First-principles data

Ag₂RhLa₃ (space group Cmmm)
functional: r²SCAN
average partial charge on lanthanum by Bader partitioning: 1.27 e
average partial charge on rhodium by Bader partitioning: -1.66 e
average partial charge on silver by Bader partitioning: -1.08 e